We ran r2SCAN+rVV10 on the etch step (*Ge)GeHCl2 → *GeH + GeCl2(g) (GeCl2 leaving) on Ge(111) surface with each topmost Ge atom bonded to one H atom (1.25 nm² surface cell) and found that its change in the cell's outward dipole (at the transition state, from the surface before the step) is -0.28 e Å, its Hirshfeld charge of the reacting H atom (at the transition state) is -0.09 e and its change in the cell's outward dipole (after the step, with any gaseous product gone, from the surface before the step) is 0.30 e Å.
We ran HISS on Rh on Ga's site in β-Ga2O3 [C2/m] (on the Ga site with 6 O neighbours at a mean 2.00 Å, net spin 2 μB at charge +2 and 1 μB at charge +1) (remark: such values missed their lab check) and found that its vertical emission energy if radiative (electron capture at charge +2) is 4.05 eV.